DFT results

Calculations on a surface Mo atom (bonded to 10 Mo, and to Cl and Hf of the adsorbate; 1.1 Å below the adsorbate-free surface's top heavy atom) beside the adsorbed product of the step HfCl4 → HfCl3* + Cl* on Mo(110) surface with a 1/2 ML (2×1) oxygen overlayer in threefold sites (coverage 0.89 × 10¹⁴ cm⁻²) with RPBE ΔSCF on r²SCAN+rVV10 geometries (remark: its lab check passed, but had no case like this; the product may have lower forms) yield a BE(Mo 3d5/2) relative to the Fermi edge with single-line experimental calibration of 227.73 eV and a Mo 3d5/2 core-level shift with respect to the substrate line of -0.17 eV.